Simulation summary

HSE06 run on baddeleyite (zirconia), Pb on the Zr site, charge +1, spin 1/2, about C1 symmetry, nucleus: O with 2 Zr at 2.07 to 2.18 Å and 1 Pb at 2.11 Å, 3.03 Å from the atom with the most spin finished: ¹⁷O Fermi contact term = -0.60 MHz, axial component of the ¹⁷O hyperfine tensor, (A∥ − A_iso)/2 = -3.17 MHz, ¹⁷O quadrupole coupling constant = -5.34 MHz, nuclear quadrupole coupling asymmetry η = 0.33, net unpaired spin inside the atomic Voronoi polyhedron = 0.015 electrons, l = 1 component of the spin population in the atom's PAW sphere = 0.014 electrons
r2SCAN on HSE06 geometries run on HfSiO4 (space group I41/amd), La on Hf's site next to Si on Hf's site, charge -2, spin 1/2, about C1 symmetry, nucleus: O with 2 Si at 1.64 to 1.77 Å and 1 La at 2.41 Å, 1.77 Å from the atom with the most spin (remark: in a test radical the isotropic part was over 25% off the all-electron value) finished: ¹⁷O Fermi contact term = -47.1 MHz, axial component of the ¹⁷O hyperfine tensor, (A∥ − A_iso)/2 = -8.69 MHz
DD-PBE0 on HSE06 geometries run on wurtzite ZnO (space group P63mc), Ag on Zn's site next to a vacancy of O, charge 0, spin 1/2, about Cs symmetry, nucleus: O with 4 Zn at 1.94 to 2.00 Å, 4.35 Å from the atom with the most spin, mean of 2 alike (remark: this charge is never the stable one) finished: ¹⁷O Fermi contact term = -10.9 MHz, axial component of the ¹⁷O hyperfine tensor, (A∥ − A_iso)/2 = -4.00 MHz, ¹⁷O quadrupole coupling constant = -0.81 MHz, net unpaired spin inside the atomic Voronoi polyhedron = 0.024 electrons
DD-PBE0 on HSE06 geometries run on corundum (alumina), Ca on the Al site complexed with C on the O site, charge -1, spin 1, about C1 symmetry, nucleus: O with 3 Al at 1.81 to 1.98 Å and 1 Ca at 2.27 Å, 2.71 Å from the atom with the most spin finished: ¹⁷O Fermi contact term = -12.9 MHz, axial component of the ¹⁷O hyperfine tensor, (A∥ − A_iso)/2 = -4.13 MHz, ¹⁷O quadrupole coupling constant = 3.19 MHz, net unpaired spin inside the atomic Voronoi polyhedron = 0.047 electrons
HSE06 run on baddeleyite-type hafnium oxide, Sr on the Hf site complexed with Si on the Hf site, charge -1, spin 1/2, about C1 symmetry, nucleus: O with 3 Hf at 2.05 to 2.12 Å, 2.68 Å from the atom with the most spin (remark: this charge is never the stable one) finished: ¹⁷O Fermi contact term = -4.80 MHz, axial component of the ¹⁷O hyperfine tensor, (A∥ − A_iso)/2 = -3.16 MHz, ¹⁷O quadrupole coupling constant = -0.76 MHz, nuclear quadrupole coupling asymmetry η = 0.60, net unpaired spin inside the atomic Voronoi polyhedron = 0.017 electrons, Ns↑ − Ns↓ in the atom's PAW sphere = 0.001 electrons
DD-PBE0 on HSE06 geometries run on ordered Hf0.5Zr0.5O2 (space group Pc), Au on the Hf site, polar orthorhombic phase, Hf and Zr in alternate (001) planes, charge -2, spin 1/2, about C1 symmetry, nucleus: O with 2 Zr at 2.13 to 2.19 Å, 1 Hf at 2.20 Å and 1 Au at 2.22 Å, 2.22 Å from the atom with the most spin finished: ¹⁷O Fermi contact term = -61.2 MHz, axial component of the ¹⁷O hyperfine tensor, (A∥ − A_iso)/2 = -14.5 MHz, ¹⁷O quadrupole coupling constant = -2.08 MHz, net unpaired spin inside the atomic Voronoi polyhedron = 0.089 electrons
PBEsol on HSE06 geometries run on magnesium oxide (space group Fm-3m), Zr on the Mg site, charge +1, spin 1/2, about D4h symmetry, nucleus: O with 1 Zr at 2.10 Å and 5 Mg at 2.13 to 2.17 Å, 2.1 Å from the atom with the most spin, mean of 2 alike finished: ¹⁷O Fermi contact term = 1.42 MHz, axial component of the ¹⁷O hyperfine tensor, (A∥ − A_iso)/2 = -0.63 MHz, ¹⁷O quadrupole coupling constant = 1.08 MHz, net unpaired spin inside the atomic Voronoi polyhedron = 0.003 electrons
HSE06 run on A-type lanthanum oxide, Mn on the La site, charge -1, spin 5/2, about C3v symmetry, nucleus: O with 5 La at 2.43 to 2.81 Å, 3.4 Å from the atom with the most spin, mean of 3 alike finished: ¹⁷O Fermi contact term = -0.84 MHz, axial component of the ¹⁷O hyperfine tensor, (A∥ − A_iso)/2 = -0.48 MHz, ¹⁷O quadrupole coupling constant = 1.19 MHz, nuclear quadrupole coupling asymmetry η = 0.22, net unpaired spin inside the atomic Voronoi polyhedron = 0.010 electrons, Ns↑ − Ns↓ in the atom's PAW sphere = 0.001 electrons
DD-PBE0 on HSE06 geometries run on rutile germanium dioxide (space group P42/mnm), Zn on the Ge site, charge +1, spin 3/2, about C2h symmetry, nucleus: O with 3 Ge at 1.89 to 1.90 Å, 2.62 Å from the atom with the most spin, mean of 4 alike finished: ¹⁷O Fermi contact term = -1.34 MHz, axial component of the ¹⁷O hyperfine tensor, (A∥ − A_iso)/2 = -1.97 MHz, ¹⁷O quadrupole coupling constant = 7.65 MHz, net unpaired spin inside the atomic Voronoi polyhedron = 0.032 electrons
HSE06 run on β-Ga2O3 (space group C2/m), Fe on Ga's site next to In on Ga's site, charge +1, spin 2, on the Ga site with 6 O at a mean 2.00 Å and the Ga site with 6 O at a mean 2.00 Å, about C1 symmetry, nucleus: O with 1 Fe at 1.85 Å and 2 Ga at 1.88 to 2.01 Å, 1.85 Å from the atom with the most spin (remark: the ground state is unsure) finished: ¹⁷O Fermi contact term = -8.96 MHz, axial component of the ¹⁷O hyperfine tensor, (A∥ − A_iso)/2 = -3.19 MHz, ¹⁷O quadrupole coupling constant = 5.49 MHz, nuclear quadrupole coupling asymmetry η = 0.80, net unpaired spin inside the atomic Voronoi polyhedron = 0.047 electrons, Ns↑ − Ns↓ in the atom's PAW sphere = 0.004 electrons
r2SCAN on HSE06 geometries run on rutile TiO2 (space group P42/mnm), Ru on Ti's site, charge -1, spin 1/2, about D2h symmetry, nucleus: O with 3 Ti at 1.93 to 2.01 Å, 4.08 Å from the atom with the most spin, mean of 8 alike (remark: in a test radical the isotropic part was over 25% off the all-electron value) finished: ¹⁷O Fermi contact term = -0.51 MHz, axial component of the ¹⁷O hyperfine tensor, (A∥ − A_iso)/2 = -0.41 MHz
r2SCAN on HSE06 geometries run on cubic indium oxide, F interstitial complexed with Zn on the In site, charge -1, spin 1/2, on the In site with 6 O at a mean 2.18 Å, about C1 symmetry, nucleus: O with 1 Zn at 2.01 Å and 2 In at 2.20 to 2.27 Å, with the most spin (remark: in a test radical the isotropic part was over 25% off the all-electron value) finished: ¹⁷O Fermi contact term = -103 MHz, axial component of the ¹⁷O hyperfine tensor, (A∥ − A_iso)/2 = -122 MHz
PBEsol on HSE06 geometries run on alpha-quartz silica, Zr on the Si site complexed with Al on the Si site, charge 0, spin 1/2, about C1 symmetry, nucleus: O with 2 Si at 1.61 to 1.62 Å, 4.75 Å from the atom with the most spin (remark: HSE06, which gave the structure, may spread the hole too far) finished: ¹⁷O Fermi contact term = -0.11 MHz, axial component of the ¹⁷O hyperfine tensor, (A∥ − A_iso)/2 = -7.38 MHz, ¹⁷O quadrupole coupling constant = -4.58 MHz, net unpaired spin inside the atomic Voronoi polyhedron = 0.044 electrons
PBEsol on HSE06 geometries run on zirconium silicate (space group I41/amd), H interstitial complexed with La on the Zr site, charge +2, spin 1, about C1 symmetry, nucleus: O with 1 Si at 1.64 Å and 1 Zr at 2.09 Å, 6.8 Å from the atom with the most spin (remark: the defect's images may have set the spin's place) finished: ¹⁷O Fermi contact term = -20.2 MHz, axial component of the ¹⁷O hyperfine tensor, (A∥ − A_iso)/2 = -33.1 MHz, ¹⁷O quadrupole coupling constant = -5.99 MHz, net unpaired spin inside the atomic Voronoi polyhedron = 0.419 electrons
r2SCAN on HSE06 geometries run on cubic Y2O3 (space group Ia-3), Ge on Y's site next to Si on Y's site, charge +1, spin 1/2, on the Y site with 6 O at a mean 2.28 Å and the Y site with 6 O at a mean 2.28 Å, about C1 symmetry, nucleus: O with 1 Ge at 1.82 Å and 2 Y at 2.24 to 2.30 Å, 1.82 Å from the atom with the most spin (remark: this charge is never the stable one; in a test radical the isotropic part was over 25% off the all-electron value) finished: ¹⁷O Fermi contact term = -47.9 MHz, axial component of the ¹⁷O hyperfine tensor, (A∥ − A_iso)/2 = -15.3 MHz
HSE06 run on InGaZnO4 (space group P2/m), W on Ga's site, Ga and Zn ordered in rows, charge +1, spin 1, about Cs symmetry, nucleus: O with 1 Ga at 1.92 Å, 1 W at 1.93 Å and 1 Zn at 2.04 Å, 1.93 Å from the atom with the most spin, mean of 2 alike finished: ¹⁷O Fermi contact term = -1.47 MHz, axial component of the ¹⁷O hyperfine tensor, (A∥ − A_iso)/2 = -5.73 MHz, ¹⁷O quadrupole coupling constant = 5.48 MHz, nuclear quadrupole coupling asymmetry η = 0.32, net unpaired spin inside the atomic Voronoi polyhedron = 0.087 electrons, l = 1 component of the spin population in the atom's PAW sphere = 0.031 electrons
DD-PBE0 on HSE06 geometries run on rutile tin dioxide (space group P42/mnm), Mo on the Sn site, charge 0, spin 1, about C2h symmetry, nucleus: O with 1 Mo at 2.01 Å and 2 Sn at 2.09 Å, 2.01 Å from the atom with the most spin, mean of 2 alike finished: ¹⁷O Fermi contact term = 3.82 MHz, axial component of the ¹⁷O hyperfine tensor, (A∥ − A_iso)/2 = 1.70 MHz, ¹⁷O quadrupole coupling constant = 4.31 MHz, net unpaired spin inside the atomic Voronoi polyhedron = 0.019 electrons
r2SCAN on HSE06 geometries run on tetragonal strontium titanate (space group I4/mcm), Os on the Ti site, charge -1, spin 1/2, about C4h symmetry, nucleus: O with 1 Ti at 1.85 Å, 1 Os at 2.02 Å and 4 Sr at 2.77 to 2.80 Å, 2.02 Å from the atom with the most spin, mean of 2 alike (remark: some of the distortion may be the host's own; in a test radical the isotropic part was over 25% off the all-electron value) finished: ¹⁷O Fermi contact term = -1.53 MHz, axial component of the ¹⁷O hyperfine tensor, (A∥ − A_iso)/2 = 0.94 MHz